| compound | symmetry | case | functional | lowest zone-center optical phonon frequency (negative if imaginary) [cm-1] |
|---|---|---|---|---|
| orthorhombic nickel monosilicide (NiSi) | Pmmn | uniaxial strain ε = +2.4% along [010] | r2SCAN meta-GGA | 177.5 |
| molybdenum ditelluride (MoTe2) | - | nanosheet, +0.5% equibiaxial in-plane strain | r2SCAN meta-GGA | 117.0 |
| tetrataenite (FeNi) | - | - | DFT (PBE) | 209.5 |
| InGa5As6 | P3m1 | -3% uniaxial strain along [0001] | r2SCAN meta-GGA | 34.28 |
| tetragonal Ba2SnPbO6 | I4/m | - | DFT (PBEsol) | -29.91 |
| BaSr2Nb3O9 | P4/mmm | - | MACE-MPA-0 (machine-learned potential) | 46.04 |
| tetragonal Li2ZnCdP2 | P-4m2 | uniaxial strain ε = +1% along [100] | CHGNet 0.3.0 (machine-learned potential) | 62.82 |
| Y2CrCoO6 | P-6m2 | - | MACE-MPA-0 (machine-learned potential) | 55.59 |